With HSE06, we obtain for Al_Zn with added H near the a-HfO$_{2}$/a-InGaZn$_{4}$O$_{7}$ interface (within non-crystalline InGaZn$_{4}$O$_{7}$, 2.3 Å from interface no. 1) (remark: one site in one model; not checked against measurements) a passivation reaction energy referenced to H$_{2}$ molecules, with the Fermi level at mid-gap of amorphous InGaZn$_{4}$O$_{7}$ (negative = exothermic) of -1.51 eV.
With r2SCAN, we obtain for an O atom (bonded to 1 In, 1 Ga and 1 Zn; 3.65 Å from the defect) at interstitial H (charge -1; as a hydroxyl; nearest metals Zn at 2.3 Å, Ga at 2.4 Å, Zn at 2.7 Å, In at 2.8 Å and Ga at 2.8 Å) in amorphous In-Ga-Zn oxide (In:Ga:Zn = 3:1:2) (remark: such values missed their lab check; a learned potential made the glass; it may ionize in a larger cell; metals trap two of the electrons, and in HSE06 such forms are almost never as stable as charge +1; includes a lasting rearrangement of the glass; the sign means little, as η is near 1) a ¹⁷O quadrupole coupling C_Q (eQV_zz/h) of -3.48 MHz and a quadrupole asymmetry parameter η of 0.96.
With PBEsol ΔSCF on r2SCAN+rVV10 geometries, we obtain for an O atom (bonded to H and C, and to Ru of the surface) of intact adsorbed acetic acid on bare, unpassivated (110) RuAl (surface coverage 1.00 nm⁻²) (remark: its lab check passed, but had no case like this) a BE(O 1s) relative to the Fermi edge with single-line experimental calibration of 533.26 eV.
Calculations on AlH(CH$_{3}$)(ads) → AlH(ads) + CH$_{3}$(ads) on Al-terminated theta-CuAl$_{2}$(001) with rev-vdW-DF2 (remark: this method missed its lab check) yield an activation barrier relative to the adsorbed reactant of 0.46 eV.
Calculations on an isolated pair of neutral Be and Sc atoms (lowest electronic state found, relative to the separate atoms) with scalar-relativistic Hartree-Fock (remark: not checked against measurements) yield an interaction energy at a separation of 0.7 Å of 99.31 eV, an interaction energy at a separation of 0.8 Å of 63.18 eV, an interaction energy at a separation of 0.9 Å of 40.22 eV, an interaction energy at a separation of 1 Å of 26.18 eV, an interaction energy at a separation of 1.1 Å of 17.76 eV and an interaction energy at a separation of 1.2 Å of 12.67 eV.
Calculations on the reaction NiF* → Ni* + F* on Ni-terminated δ-Ni2Si(100) (axes b < a < c) with rev-vdW-DF2 (remark: the saddle is mainly another motion than the bond's breaking) yield a d(Ni–F) at the transition state for the bond being cleaved of 1.84 Å, a magnitude of the imaginary frequency at the transition state in the rigid-slab approximation of 110 cm⁻¹, a q$_{Bader}$(ads) at the TS of -0.46 e and a ZPE correction to the forward barrier of -0.01 eV.
With r2SCAN+rVV10, we obtain for Mg and Ta co-doped wurtzite AlN (25% and 12.5% of cation sites, respectively) ((0001) thin film under 0% biaxial strain, one quasirandom Al$_{30}$Mg$_{12}$Ta$_{6}$N$_{48}$ supercell) (remark: not checked against measurements) a lattice constant a of 3.218 Å and a c lattice parameter of 5.051 Å.
With scalar-relativistic r2SCAN, we obtain for an isolated neutral Ca–Cu atom pair (spin-polarized (unrestricted), lowest state found) a number of unpaired electrons (n$_{α}$ − n$_{β}$) at r = 0.5 Å of 3, a number of unpaired electrons (n$_{α}$ − n$_{β}$) at r = 0.6 Å of 1, a number of unpaired electrons (n$_{α}$ − n$_{β}$) at r = 0.7 Å of 1, a number of unpaired electrons (n$_{α}$ − n$_{β}$) at r = 0.8 Å of 1, a number of unpaired electrons (n$_{α}$ − n$_{β}$) at r = 0.9 Å of 1 and a number of unpaired electrons (n$_{α}$ − n$_{β}$) at r = 1 Å of 1.
Calculations on the reaction Mo(PhEt)2 → Mo(PhEt)* + PhEt (Mo(PhEt)2 = bis(ethylbenzene)molybdenum) on amorphous SiO$_{2}$ surface with an OH density of 4.1 nm⁻² (10 Pa gas pressure, 1.45 nm² cell) with transition-state theory on rev-vdW-DF2//r2SCAN+rVV10 (remark: this method missed its lab check on sticking probabilities; a lower path may exist; from a constrained structure, not a true saddle; one patch of a glass that a learned potential made; the slab has a lower form; with estimated vibrations) yield a base-10 logarithm of the unimolecular rate constant from the adsorbed state in s⁻¹ at 250 °C of -9.3.
With r2SCAN+rVV10, we obtain for a free-standing (110)-cut membrane of rutile-structured TiO$_{2}$ (P42/mnm) comprising 6 cationic layers (2x1 slab supercell without adsorbates) (remark: not checked against measurements) an E$_{surf}$ (mean of both faces) of 0.9 J/m^2 and an abs(E$_{vac}$(top face) − E$_{vac}$(bottom face)) of 0.00 eV.
Calculations on the gas-phase reaction BH2(OiPr) → BH + iPrOH with PBE0-D3(BJ) yield an imaginary frequency of the transition state (absolute value) of 1244 cm⁻¹, a r‡(B···H), breaking of 1.568 Å, a r‡(B···O), breaking of 1.495 Å and a R$_{TS}$(O-H) for bond formation of 1.059 Å.
With PBE0-D3(BJ)//ωB97X-D3(BJ), we obtain for the gas-phase dissociative ionization e⁻ + GeMe(vinyl) → Ge(vinyl) + CH3⁺ + 2 e⁻ (remark: not checked against measurements) a thermodynamic energy threshold E$_{thr}$ at 0 K of 12.70 eV.